Simulation summary

| Crystal | Symmetry | Case | Functional | Remark | Formation enthalpy [eV] |
|---|---|---|---|---|---|
| hexagonal CrN | P6̄m2, hexagonal | V_N (q = 0), N-rich | r²SCAN | - | 1.27 |
| tetragonal Li₄LaAg₅ | P4/mmm, tetragonal | V_La (q = 0), La-rich | r²SCAN | Another defect let the crystal relax to a form that is 5 meV per atom lower, so the crystal may be unstable, though in a metal so small a gain may come from the sampling of k-points | 0.84 |
| monoclinic CuMgF₅ | C2/c, monoclinic | V_Mg (q = 0), Mg-rich | r²SCAN | - | 12.81 |
| triclinic LiTaO₃ | P1̄, triclinic | V_O (q = 0), 2i, frac. coords. 0.46 0.76 0.11, μ_O at the O-rich limit | r²SCAN | - | 6.06 |
| rhombohedral Bi₂Te₃ | R3̄m, rhombohedral | V_Bi (q = 0), Bi-rich | r2SCAN+rVV10 | - | 2.24 |
| trigonal Tm₂O₂S | P3̄m1, trigonal | V_O (q = 0), O-rich | r²SCAN | - | 6.98 |
| tetragonal WPt₉Al₂ | P4/mmm, tetragonal | V_Pt (q = 0), 2e (0, 0.5, 0.5), Pt-rich environment | r²SCAN | - | 1.35 |
| monoclinic GaNbO₄ | C2/m, monoclinic | V_Ga (q = 0), Ga-rich | r²SCAN | - | 9.57 |
| tetragonal SrAgTeF | P4/nmm, tetragonal | V_Te (q = 0), Te-rich | r²SCAN | - | 2.26 |
| hexagonal La₃AlTiS₇ | P6₃, hexagonal | V_S (q = 0), S-rich chemical potential, lattice site 6c, frac. coords. [0.1, 0.58, 0.28] | r²SCAN | - | 4.01 |
| orthorhombic CaPd₅P₂ | Immm, orthorhombic | V_Pd (q = 0), Wyck. 8l, x/a = 0, y/b = 0.2, z/c = 0.35, Pd-rich chemical potential limit | r²SCAN | - | 1.11 |
| cubic Lu₃Al₅O₁₂ | Ia3̄d, cubic | V_Al (q = 0), 24d site (0.38, 0, 0.25), Al-rich conditions | r²SCAN | - | 12.33 |
| rhombohedral Ba₂Nb₁₅O₃₂ | R3̄, rhombohedral | V_O (q = 0), O-rich chemical potential, lattice site 6c, frac. coords. [0, 0, 0.24] | r²SCAN | - | 5.07 |
| tetragonal MgZnSe₂ | P4̄m2, tetragonal | V_Se (q = 0), Se-rich | r2SCAN+rVV10 | - | 4.06 |
| A15 V₃Al | - | v_Al (q = 0), Al-rich | r²SCAN | ends as V on Al's site beside a vacancy of V | 3.53 |
| α-Ta₂C | P3̄m1, trigonal | V_Ta (q = 0), Ta-rich | r²SCAN | - | 5.46 |